Crystal; System; Theory; Distance of its centre of mass from the sheet's mid-plane [Å]; Lateral distance of its centre of mass from the defect's centre [Å]; Acute angle between the molecule's axis and the sheet's normal [degrees]; Bader charge of the molecule [e]; Shortest distance from the molecule's Cl to the sheet's H [Å]; Cl-Cl bond length in the molecule [Å]
one Cl2 molecule on free-standing monolayer h-BN with a 13-atom hole (the three rings about one B) whose 9 rim atoms each carry one H; in its physisorption well; r2SCAN+rVV10; 0.01; 0.01; 3; 0.01; 3.01; 1.983